Computed values

When an O atom (bonded to 2 Ga and 1 Zn; 3.96 Å from the defect) at interstitial H (charge -1; as H on metal; nearest metals In at 1.8 Å, Ga at 2.1 Å, Ga at 2.6 Å, Ga at 2.8 Å and Ga at 2.8 Å) in amorphous InGaZnO₄ quenched at 3 K/ps is calculated with LAK on r²SCAN geometries (remark: such values missed their lab check; a learned potential made the glass; usually not the lowest form at this charge; includes a lasting rearrangement of the glass), the quadrupole coupling C_Q of ¹⁷O is 4.18 MHz.